crystal & space group & system & theory & remark & result \\
\hline
In5Sb3S3 & Pmm2 & - & r²SCAN & - & lowest zone-center optical phonon frequency (negative if imaginary) 28.43 cm-1 \\
SnAuCu & I4/mmm & (001) in-plane biaxial strain of +1% & r²SCAN & - & mean atomic volume 18 Å3/atom \\
Sn3Co2Mn & Cmmm & (100)-plane biaxial strain: +2%, cell clamped out of plane & PET-OMat-S (machine-learned potential) & without LO-TO splitting & highest optical phonon frequency at Γ 226 cm-1 \\
ordered Ga0.5Al0.5P & R3m & - & GGA-PBEsol & - & mean atomic volume 20 Å3/atom \\
CuSc2Mg & P4/mmm & - & r²SCAN & - & formation energy per atom -0.2 eV per atom \\
Zn2CuAg & P4/mmm & - & PET-OMAD-S (machine-learned potential) & - & mean atomic volume 14 Å3/atom \\
HgPb2Cl4 & C2/m & - & SOGGA11 & - & direction-averaged optical dielectric constant 3.863; long-wavelength index of refraction (isotropic average) 1.965 \\
CsK2OI & P4/mmm & - & DFT-LDA & doubtful: it includes the strain energy of another functional's geometry & mixing enthalpy with respect to Pm-3m K3OI and Pm-3m Cs3OI 24.21 meV per atom \\
Li2SiO3 (lithium metasilicate) & Cmc21 & - & HSE & - & calculated lowest direct band-gap energy E_dir 7.534 eV \\
Sc6Mg2CO & Fm-3m & - & GGA-PBEsol & - & mean atomic volume 18 Å3/atom \\
BaAg2SnTe4 & I222 & - & r²SCAN & - & mean atomic volume 35 Å3/atom \\
Ti2N2O & I4/mmm & - & GGA-PBEsol & - & formation energy per atom -2.1 eV per atom \\
Al2In4NSb5 & Pm & - & r²SCAN & - & volumetric mass density 5.366 g cm⁻³; nearest-neighbor distance averaged over all atoms 2.539 Å; unit-cell parameter a 7.565 Å; unit-cell parameter b 4.352 Å; c lattice constant 10.68 Å; lattice parameter β (conventional cell) 90.33 deg \\
KSr4 & R-3m & - & GGA-PBEsol & without LO-TO splitting & highest optical phonon frequency at Γ 103 cm-1 \\
ScIn3Bi2O4 & Amm2 & - & GGA-PBEsol & - & density of states N(E) averaged over approximately EF ± 0.4 eV 0.252 states/eV per atom; highest phonon frequency at q = 0 for the cell used in the calculation 635.7 cm-1 \\
Co2SrO3 & Cmmm & - & r²SCAN & - & calculated band gap 0.0 eV \\
KIrS2 & R3m & +3% uniaxial strain along [0001] & SCAN & - & calculated band gap 1.5 eV \\
B19 IrMo & Pmma & (001)-plane biaxial strain: +2%, cell clamped out of plane & vdW-DF2 & doubtful: differences from other cells or methods may come from unequal k-meshes, smearings or other settings & lowest zone-center optical phonon frequency (negative if imaginary) 28.70 cm-1 \\
Ru2HfY & P4/mmm & - & r²SCAN & - & density of states N(E) averaged over approximately EF ± 0.4 eV 0.440 states/eV per atom; highest phonon frequency at q = 0 for the cell used in the calculation 218.0 cm-1 \\
ordered LiTlS0.5TeSe0.5 & C2 & - & optB88-vdW & - & highest phonon frequency at q = 0 for the cell used in the calculation 370.2 cm-1; mixing enthalpy with respect to C2 Li2Tl2STe3 and C2 Li2Tl2SSe3 3.028 meV per atom \\
LaLuP2 & R-3m & - & HSE & doubtful: it includes the strain energy of another functional's geometry & formation energy per atom -1.7 eV per atom \\
BiSnIn & F-43m & - & SOGGA & doubtful & density of states N(E) averaged over approximately EF ± 0.4 eV 0.450 states/eV per atom \\
Al2RhTi & P-6m2 & - & r²SCAN & - & formation energy per atom -0.6 eV per atom \\
ordered NaLaS0.5Se1.5 & P3m1 & - & HSE & - & calculated band gap 2.8 eV \\